When zincblende Al₀.₆₇Sc₀.₃₃N with 18.8% Ge and 6.25% charge-compensating vacancies on the cation sublattice (zero external stress, random alloy modelled by one Al₂₀Sc₁₆Ge₉N₄₈ SQS) is calculated with DFT (LDA) (remark: not checked against measurements), the cell parameter a is 4.514 Å.